DFT results

HP-Bi2O3, Ge incorporated on the Bi sublattice (Ge_{Bi}) (3-fold site), 1-in-16 replacement by r2SCAN meta-GGA -> total spin moment per cell 1 μ_B, maximum local spin moment 0.137 μ_B
MoO3-II (#11), Gd incorporated on the Mo sublattice (Gd_{Mo}), 1-in-8 replacement by rVV10 -> total spin moment per cell 4 μ_B, maximum local spin moment 6.748 μ_B
NaLi2BiBr6 (#146), neutral Br vacancy (V_{Br}) (site 2 of 2), periodic cell with 40 atoms by r2SCAN meta-GGA -> total spin moment per cell 1 μ_B, maximum local spin moment 0.425 μ_B
MgMoN2 (#194), Au incorporated on the Mg sublattice (Au_{Mg}), 1-in-8 replacement by HSE06 hybrid DFT (remark: doubtful) -> total spin moment per cell 0.062 μ_B, maximum local spin moment 0.031 μ_B
Ta2VO6 (P42/mnm), Mo substituting for Ta, 1 in 8 by mBEEF (remark: not the ground state) -> total spin moment per cell 13 μ_B, maximum local spin moment 2.386 μ_B
La3Mn2Sb3O14 (#166), Cu incorporated on the Mn sublattice (Cu_{Mn}) (8-fold site), 1-in-4 replacement by r2SCAN meta-GGA (remark: doubtful: the moment doesn't fit the electron count, so bands are partly filled on this k-mesh) -> total spin moment per cell 15.09 μ_B, maximum local spin moment 4.233 μ_B
TaVO5 (#62), Ru incorporated on the vanadium sublattice (Ru_{V}), 1-in-4 replacement by GGA-PBEsol -> total spin moment per cell 1 μ_B, maximum local spin moment 0.421 μ_B
GdCuOSe (#129), As incorporated on the Se sublattice (As_{Se}), 1-in-8 replacement by r2SCAN meta-GGA (remark: doubtful) -> total spin moment per cell 56.33 μ_B, maximum local spin moment 6.913 μ_B